Simulation summary

DFT-HSE06 predicts that Al on Ga's site next to Zn on Ga's site in β-Ga2O3 (C2/m) (charge +1, spin 1, on the Ga site with 4 O at a mean 1.84 Å and the Ga site with 6 O at a mean 2.00 Å, about C1 symmetry, nucleus: Ga with 4 O at 1.81 to 1.91 Å, 4.82 Å from the atom with the most spin) has a ⁶⁹Ga quadrupole coupling constant of 30.6 MHz, an asymmetry parameter η of 0.70, an atomic spin population (Voronoi partitioning) of -0.006 electrons, a PAW-sphere s spin population of the atom of -0.004 electrons, a p contribution to the site's PAW-sphere spin magnetisation of -0.008 electrons and a d contribution to the site's PAW-sphere spin magnetisation of 0.003 electrons. DD-PBE0 on HSE06 geometries gives the Li–F complex (Li$_{Ga}$–F$_{i}$) in α-gallium nitride (charge -2, spin 1/2, about Cs symmetry, nucleus: Ga with 4 N at 1.95 to 1.97 Å, 2.66 Å from the atom with the most spin) a ⁶⁹Ga quadrupole coupling constant of 6.61 MHz and an atomic spin population (Voronoi partitioning) of 0.000 electrons.